Computed values

## wurtzite AlN with In on 16.7% of the cation sites, (0001) film at +1% biaxial strain, one quasi-random Al40In8N48 cell, lowest unconstrained path found for polarization reversal in 48 formula units
DFT (PBEsol) results
remark: not checked against measurements
activation barrier for ferroelectric switching: 89.2 meV per formula unit

## HfO2 (polar orthorhombic Pca2₁) doped with Sr on 3.12% of the cation sublattice and charge-balanced by vacancies on 1.56% of O sites, (111) film at -1% biaxial strain, one quasi-random Hf31SrO63 cell, uniform polarization reversal through the tetragonal structure
DFT (PBEsol) results
remark: not checked against measurements; the tetragonal structure is distorted
activation barrier for ferroelectric switching: 63.5 meV per formula unit
relative energy of the reversed state (initial state = 0, dopants not redistributed): 31.9 meV per formula unit
c-axis spontaneous polarization, half the polarization change on switching: 51.5 μC/cm²

## ZrO2 (polar orthorhombic Pca2₁) doped with Sc on 6.25% of the cation sublattice and charge-balanced by vacancies on 1.56% of O sites, (001) film at -1% biaxial strain, one quasi-random Zr30Sc2O63 cell, uniform polarization reversal through the tetragonal structure
DFT-LDA results
remark: not checked against measurements
activation barrier for ferroelectric switching: 25.3 meV per formula unit
relative energy of the reversed state (initial state = 0, dopants not redistributed): 4.1 meV per formula unit
c-axis spontaneous polarization, half the polarization change on switching: 54.4 μC/cm²

## polar orthorhombic Hf0.5Zr0.5O2 with Ce substituting for 6.25% of the cations, (001) film at -2% biaxial strain, one quasi-random Hf15Zr15Ce2O64 cell, lowest unconstrained path found for polarization reversal in 32 formula units
HSE06 on r2SCAN+rVV10 geometries results
remark: not checked against measurements
activation barrier for ferroelectric switching: 36.7 meV per formula unit

## Pca2_1 ZrO2:(Gd,Ti) with 6.25% Gd and 3.12% Ti on the cation sublattice and 1.56% charge-compensating V_O on the O sublattice, stress-free, one quasi-random Zr29Gd2TiO63 cell, uniform polarization reversal with the polar and spacer layers swapping roles
DFT (r2SCAN) results
remark: not checked against measurements
activation barrier for ferroelectric switching: 20.1 meV per formula unit
relative energy of the reversed state (initial state = 0, dopants not redistributed): 7.1 meV per formula unit
c-axis spontaneous polarization, half the polarization change on switching: 44.5 μC/cm²

## w-Al0.75Sc0.25N:Y with Y at 16.7% of cation sites, (0001) film at +3% biaxial strain, one quasi-random Al28Sc12Y8N48 cell, uniform polarization reversal through the layered hexagonal structure
DFT (r2SCAN) results
remark: not checked against measurements
activation barrier for ferroelectric switching: 109.3 meV per formula unit
relative energy of the reversed state (initial state = 0, dopants not redistributed): 1.9 meV per formula unit

## w-GaN:La with La at 8.33% of cation sites, (0001) film at -2% biaxial strain, one quasi-random Ga44La4N48 cell, uniform polarization reversal through the layered hexagonal structure
DFT (r2SCAN) results
remark: not checked against measurements
activation barrier for ferroelectric switching: 526.8 meV per formula unit
relative energy of the reversed state (initial state = 0, dopants not redistributed): 0.8 meV per formula unit
c-axis spontaneous polarization, half the polarization change on switching: 134.2 μC/cm²

## polar orthorhombic (Pca21) HfO2 with Lu on 3.12% of the cation sites and Nb on 3.12% of the cation sites, stress-free, one quasi-random Hf30LuNbO64 cell, uniform polarization reversal with the polar and spacer layers swapping roles
r2SCAN+rVV10 results
remark: not checked against measurements; another path to the same state is lower
activation barrier for ferroelectric switching: 88.0 meV per formula unit

## polar orthorhombic (Pca21) Hf0.5Zr0.5O2 with In on 6.25% of the cation sites and Ta on 6.25% of the cation sites, stress-free, one quasi-random Hf14Zr14In2Ta2O64 cell, uniform polarization reversal with oxygen crossing the cation planes, through Pbcm
DFT (PBEsol) results
remark: not checked against measurements
activation barrier for ferroelectric switching: 146.8 meV per formula unit
relative energy of the reversed state (initial state = 0, dopants not redistributed): 0.8 meV per formula unit
c-axis spontaneous polarization, half the polarization change on switching: 67.4 μC/cm²

## wurtzite AlN with Zn on 12.5% of the cation sites and Ti on 12.5% of the cation sites, stress-free, one quasi-random Al36Zn6Ti6N48 cell, uniform polarization reversal through the layered hexagonal structure
DFT-LDA results
remark: not checked against measurements
activation barrier for ferroelectric switching: 124.8 meV per formula unit
relative energy of the reversed state (initial state = 0, dopants not redistributed): -4.2 meV per formula unit
c-axis spontaneous polarization, half the polarization change on switching: 130.2 μC/cm²

## polar orthorhombic (Pca21) HfO2 with Y on 6.25% of the cation sites and Nb on 6.25% of the cation sites, stress-free, one quasi-random Hf28Y2Nb2O64 cell, uniform polarization reversal with the polar and spacer layers swapping roles
DFT (r2SCAN) results
remark: not checked against measurements; another path to the same state is lower
activation barrier for ferroelectric switching: 54.0 meV per formula unit

## HfO2 (polar orthorhombic Pca2₁) doped with Ba on 3.12% of the cation sublattice and charge-balanced by vacancies on 1.56% of O sites, (111) film at -2% biaxial strain, one quasi-random Hf31BaO63 cell, lowest unconstrained path found for polarization reversal in 32 formula units
DFT-LDA results
remark: not checked against measurements
activation barrier for ferroelectric switching: 29.3 meV per formula unit